Calculated properties

- amorphous InGaZnO4, Zn atom (bonded to 4 O at 1.89 to 2.22 Å), defect-free, quenched sample 8: DFT (r2SCAN) (remark: such values missed their lab check; a learned potential made the glass) ⁶⁷Zn quadrupole coupling C_Q (eQV_zz/h) 37.4 MHz, quadrupole asymmetry parameter η 0.50